We ran r²SCAN+rVV10 on the etch step *Al + *NH2 + HBr(g) → *Al-Br + NH3(g) (HBr turning NH2 into NH3; once the site has reacted with 1 HBr) on AlN(10-10), with one F on each top Al and one H on each top N (0.93 nm² cell) (remark: includes the relief of any strain from the step before; the reference surface relaxed to a lower form) and found that its Al-Br distance in the product between the atoms that were meant to bond is 3.78 Å.